crystal; case; functional; result
gaseous LaH2(OH); name: dihydrido(hydroxo)lanthanum; ωB97X-D3(BJ); "Hirshfeld charge of the lanthanum atom 0.90 e; Hirshfeld net atomic charge of each hydrogen atom bonded only to the central lanthanum atom -0.29 e; Hirshfeld charge of the hydroxo ligand -0.32 e"
gaseous LaMeCl2⁺; doublet, cation of: dichloro(methyl)lanthanum; ωB97X-D3(BJ); "Hirshfeld charge of the lanthanum atom 1.21 e; methyl ligand Hirshfeld charge q(Me) 0.21 e; Hirshfeld atomic charge of each Cl -0.21 e; Hirshfeld spin population on the La atom 0.13; Hirshfeld spin population on the methyl ligand 0.87; spin population (Hirshfeld) of each chlorine atom 0.00"
gaseous La(NH2)2; name: diamidolanthanum; ωB97X-D3(BJ); "Hirshfeld charge of the lanthanum atom 0.59 e; Hirshfeld charge per amido ligand -0.29 e; Hirshfeld spin population on the La atom 0.97; Hirshfeld spin population of each amido (NH₂) group 0.01"
gaseous LaBr3; name: lanthanum tribromide; ωB97X-D3(BJ); "Hirshfeld charge of the lanthanum atom 0.88 e; Hirshfeld atomic charge of each Br -0.29 e"
gaseous LaBr2(NH2)⁺; doublet, cation of: amidodibromolanthanum; ωB97X-D3(BJ); "Hirshfeld charge of the lanthanum atom 1.12 e; least positive Hirshfeld partial charge among the bromine atoms -0.18 e; highest net charge on an individual bromine atom from Hirshfeld population analysis -0.14 e; Hirshfeld fragment charge of the amide (NH2) ligand 0.19 e; Hirshfeld spin population on the La atom 0.00; lowest Hirshfeld atomic spin density among the Br atoms 0.00"
gaseous LaHEt2⁺; doublet, rearranged, cation of: diethylhydridolanthanum; ωB97X-D3(BJ); "Hirshfeld charge of the lanthanum atom 0.95 e; Hirshfeld spin population on the La atom 0.12"
gaseous La(NH2)3; name: triamidolanthanum; ωB97X-D3(BJ); "Hirshfeld charge of the lanthanum atom 0.98 e; Hirshfeld charge per amido ligand -0.33 e"
gaseous LaI2⁺; singlet, cation of: lanthanum diiodide; ωB97X-D3(BJ); "Hirshfeld charge of the lanthanum atom 1.14 e; Hirshfeld atomic charge of each I -0.07 e"
gaseous LaFCl2⁻; doublet, anion of: dichlorofluorolanthanum; ωB97X-D3(BJ); "Hirshfeld charge of the lanthanum atom 0.27 e; Hirshfeld charge of the fluorine atom -0.42 e; Hirshfeld atomic charge of each Cl -0.43 e; Hirshfeld spin population on the La atom 0.96; Hirshfeld spin population on the F atom 0.01; spin population (Hirshfeld) of each chlorine atom 0.01"
gaseous La(OH)3; name: trihydroxolanthanum; ωB97X-D3(BJ); "Hirshfeld charge of the lanthanum atom 1.08 e; Hirshfeld charge per hydroxo ligand -0.36 e"
gaseous LaS⁺; singlet, cation of: lanthanum monosulfide; ωB97X-D3(BJ); "Hirshfeld charge of the lanthanum atom 1.36 e; Hirshfeld charge of the sulfur atom -0.36 e"
gaseous La(OMe)3⁺; doublet, cation of: trimethoxolanthanum; ωB97X-D3(BJ); "Hirshfeld charge of the lanthanum atom 1.20 e; algebraically smallest sum of Hirshfeld atomic charges over one CH₃O ligand -0.24 e; most positive Hirshfeld partial charge on a single methoxide ligand 0.28 e; Hirshfeld spin population on the La atom 0.01; lowest single-ligand methoxide spin population (Hirshfeld analysis) 0.01; highest net spin population on one methoxy moiety from Hirshfeld partitioning 0.97"
gaseous LaEtCl2; name: dichloro(ethyl)lanthanum; ωB97X-D3(BJ); "Hirshfeld charge of the lanthanum atom 0.89 e; q_Hirshfeld(Et) -0.18 e; Hirshfeld atomic charge of each Cl -0.35 e"
gaseous La(OMe)2; name: dimethoxolanthanum; ωB97X-D3(BJ); "Hirshfeld charge of the lanthanum atom 0.66 e; net Hirshfeld charge per methoxo group -0.33 e; Hirshfeld spin population on the La atom 0.97; spin population per OMe ligand (Hirshfeld) 0.01"
gaseous LaCl2I⁺; doublet, cation of: dichloroiodolanthanum; ωB97X-D3(BJ); "Hirshfeld charge of the lanthanum atom 1.12 e; least positive Hirshfeld partial charge among the chlorine atoms -0.21 e; highest net charge on an individual chlorine atom from Hirshfeld population analysis -0.14 e; Hirshfeld charge of the iodine atom 0.23 e; Hirshfeld spin population on the La atom 0.01; lowest Hirshfeld atomic spin density among the Cl atoms 0.00"
gaseous LaBr2; name: lanthanum dibromide; ωB97X-D3(BJ); "Hirshfeld charge of the lanthanum atom 0.59 e; Hirshfeld atomic charge of each Br -0.29 e; Hirshfeld spin population on the La atom 0.96; spin population (Hirshfeld) of each bromine atom 0.02"
gaseous La(OMe)⁺; doublet, cation of: methoxolanthanum; ωB97X-D3(BJ); "Hirshfeld charge of the lanthanum atom 1.20 e; methoxy group Hirshfeld charge q(OMe) -0.19 e; Hirshfeld spin population on the La atom 1.00; Hirshfeld spin population on the methoxy ligand 0.00"